PBEsol run on Be2YTaSi2 (P-3m1, no. 164), lanthanum-on-yttrium substitution (La_Y), 1-in-4 replacement finished: substitution energy = 0.66 eV
PBEsol run on Sn3Ge3SeS2Te3 (Cm, no. 8) finished: Voigt–Reuss–Hill shear modulus = 28.45 GPa, Hill Young's modulus EH = 70.04 GPa, highest Γ-point phonon frequency of the simulation cell = 190.5 cm-1, alloy formation enthalpy from the R3m parent compounds SnGeSeTe and SnGeSTe = 1.639 meV atom⁻¹, Poisson's ratio (Voigt–Reuss–Hill average) = 0.231, vL (polycrystal) = 3.695 km/s
r2SCAN+D4 run on indium(I) iodide (Cmcm, no. 63) (remark: doubtful: it includes the strain energy of another functional's geometry) finished: E_form = -0.70 eV atom⁻¹ [experimental value: formation enthalpy = -27.8 kcal/mol, or -0.603 eV/atom (298 K)]
LDA run on B2 cobalt aluminide, (110) face, 10.0 Å thick film (remark: doubtful: it includes the strain energy of another functional's geometry) finished: surface energy = 2.54 J m⁻²